With PBEsol, we obtain for orthorhombic La4ZnAg5 (Amm2) an elastic Debye temperature of 178.5 K.